{"formula": "the gas-phase abstraction In(CH3)3 + NH2 → In(CH2)(CH3)2 + NH3", "xc": "PW6B95-D3(BJ)//ωB97X-D3(BJ)", "ΔHr(T = 298 K) [kJ mol⁻¹]": -26.6}
{"formula": "α-cristobalite SiO2(101) surface with 4.9 single silanol groups/nm²", "case": "reaction O-H* + Si2Cl6 + H2O → O-Si(SiCl3)Cl2* + HCl + H2O (first ligand exchange; SiCl3 = trichlorosilyl), 1.63 nm² cell", "xc": "RPBE//r2SCAN+rVV10", "remark": "not checked against measurements", "coadsorption energy of the two molecules before reaction (negative when bound) [eV]": 0.14, "E(separated products) − E(separated reactants) [eV]": 0.03, "energy of reaction ΔEr at the most favourable site studied (reactants and products both separated) [eV]": 0.13, "E(adsorbed products before desorption) − E(separated reactants) [eV]": -0.29, "joint desorption energy of the two gaseous products [eV]": 0.33}
{"formula": "layered hexagonal (held flat) AlN with Zn on 16.7% of the cation sites and Si on 16.7% of the cation sites", "case": "clamped to the wurtzite phase's (0001) plane at -1% biaxial strain, one quasi-random Al32Zn8Si8N48 cell", "xc": "r2SCAN", "remark": "not checked against measurements", "ΔE vs. wurtzite film [meV per formula unit]": 570.1}
{"formula": "OH-terminated amorphous HfO2 (6.7 OH nm⁻²)", "case": "surface O atom (bonded to H and Hf, and to Hf of the adsorbate; donating an H bond to O; 1.4 Å below the adsorbate-free surface's top heavy atom) beside the adsorbed product of the step O-H* + O-HfCl3* → (O)2HfCl2* + HCl (earlier: HfCl4 binds at O-H and loses Cl as HCl), coverage 0.84 per nm²", "xc": "HSE06 ΔSCF on r2SCAN+rVV10 geometries", "remark": "its lab check passed, but had no case like this; one small patch, and a learned potential made the glass; the product may have lower forms", "O 1s binding energy (referenced to the vacuum level of the adsorbate-free surface, calibrated to one measured line) [eV]": 536.20, "binding energy offset of the oxygen 1s photoemission peak from the substrate's own peak [eV]": 1.85}
{"formula": "SiGe cluster model Ge(GeH3)(SiH3)2-H undergoing Ge-H oxidation by aqueous HO2⁻", "case": "3 further explicit waters, etchant at 1 mol/L, one-step oxidation", "xc": "r2SCAN-D4/SMD//B3LYP-D4", "remark": "this method missed its lab check; ωB97M-V's barriers for Ge and SiGe are far above those from measured etch rates", "Gibbs energy of activation at 25 °C taken as the largest increase from the reactants or any preceding minimum [kJ mol⁻¹]": 74.3, "decadic logarithm of the Eyring–Polanyi rate per bond in s⁻¹ at 25 °C with etchant at 1 mol dm⁻³": -0.2}
{"formula": "an SnS-type monolayer of SnGeS2 (Ge and S above, Sn and S below)", "case": "relaxed from a polar start", "xc": "LDA", "remark": "not checked against measurements", "cation effective charge over the full polar displacement [e]": 4.7}
{"formula": "gaseous RhCl(CO)2", "case": "name: dicarbonylchlororhodium", "xc": "binary-encounter-Bethe (BEB) theory on G0W0 levels//ωB97X-D3(BJ)", "remark": "not checked against measurements", "70 eV total electron ionisation (EI) cross-section [Å²]": 15.0, "100 eV total electron ionisation (EI) cross-section [Å²]": 14.9, "200 eV total electron ionisation (EI) cross-section [Å²]": 12.4, "500 eV total electron ionisation (EI) cross-section [Å²]": 7.53, "1000 eV total electron ionisation (EI) cross-section [Å²]": 4.63}
{"formula": "orthorhombic Hf0.5Zr0.5O2 thin film between (111)-oriented TiN electrodes", "case": "Ti atom (bonded to 2 O at 1.97 to 2.21 Å, 3 N at 1.99 to 2.10 Å and 1 F at 2.22 Å; bonded to the added F; in the electrode's outer plane that the polarization points towards) at interstitial F (1.1 Å outside the electrode's outer plane that the polarization points towards) in a stack", "xc": "PBEsol ΔSCF on r2SCAN geometries", "remark": "atoms' shifts narrowly missed their lab check; one small model of the interface; the stack's own moments are left out", "ΔEB(Ti 2p) relative to the same atom in the defect-free system [eV]": 0.12, "initial-state contribution to the Ti 2p core-level shift relative to the same atom without the defect [eV]": 0.17, "final-state (screening) contribution to the Ti 2p binding energy shift relative to the same atom in the defect-free structure [eV]": -0.05}
{"formula": "(0001) face of beta-Si3N4 carrying 6.0 NH2 sites and 6.0 NH sites per nm²", "case": "band of the rock of CH3 bonded to N (the lower in wavenumber of 2 such; one mode per cell) at the reacting site after the step N-Hf(NH2)(NEtMe)2* + NH3 → N-Hf(NH2)2(NEtMe)* + HNEtMe (earlier: Hf(NEtMe)4 binds at N-H and loses NEtMe as HNEtMe, then NH3 replaces the grafted group's NEtMe with NH2, releasing HNEtMe), 1.5 nm² cell", "xc": "rev-vdW-DF2", "remark": "not checked against measurements; the product may have lower forms", "IR intensity per cell from the dynamic dipole normal to the surface [km/mol]": 0.2}
{"formula": "hexagonal La2O3", "case": "yttrium–hafnium defect pair (Y_La–Hf_La), charge 0, spin 1/2, about C1 symmetry, nucleus: O with 1 Y at 2.22 Å and 3 La at 2.34 to 2.38 Å, 4.45 Å from the atom with the most spin, mean of 2 alike", "xc": "HSE06", "¹⁷O isotropic hyperfine coupling constant [MHz]": -3.18, "axial component of the ¹⁷O hyperfine tensor, (A∥ − A_iso)/2 [MHz]": -3.78, "¹⁷O NQCC [MHz]": 0.68, "electric field gradient asymmetry parameter": 0.17, "local spin population from Voronoi analysis [electrons]": 0.065, "p contribution to the site's PAW-sphere spin magnetisation [electrons]": 0.015}
{"formula": "amorphous Ga-Zn oxide (Ga:Zn = 2:1)", "case": "O atom (bonded to 2 Ga and 1 Zn; 2.88 Å from the defect) at interstitial H (charge +1; as a hydroxyl; nearest metals Zn at 2.3 Å, Ga at 2.4 Å, Zn at 2.5 Å, Ga at 2.7 Å and Ga at 3.2 Å)", "xc": "r2SCAN", "remark": "such values missed their lab check; a learned potential made the glass; includes a lasting rearrangement of the glass", "electric quadrupole coupling constant C_Q of the O-17 nucleus [MHz]": 6.23, "quadrupolar asymmetry parameter ηQ": 0.16}
{"formula": "bilayer model 2 of a-SiO2 on top of a-InGaZnO4", "case": "Cu on Ga's site with added H (charge 0; spin moment 1 μB; 3.6 Å into the amorphous InGaZnO4 from the interface; nearest its centre are O at 1.1 Å, O at 1.8 Å and Ga at 2.0 Å) in a stack", "xc": "PBEsol on HSE06 geometries", "remark": "atoms' shifts narrowly missed their lab check; one small model of the interface; a lower structure may be missing", "defect-induced initial-state O 1s core-level shift for one atom 1.1 Å from the defect center [eV]": 1.43, "defect-induced initial-state O 1s core-level shift for one atom 1.8 Å from the defect center [eV]": 0.50, "defect-induced initial-state Ga 2p core-level shift for one atom 2.0 Å from the defect center [eV]": 0.29, "defect-induced initial-state O 1s core-level shift for one atom 2.2 Å from the defect center [eV]": 0.62, "defect-induced initial-state In 3d core-level shift for one atom 2.2 Å from the defect center [eV]": 0.23, "defect-induced initial-state Zn 2p core-level shift for one atom 2.2 Å from the defect center [eV]": 0.38}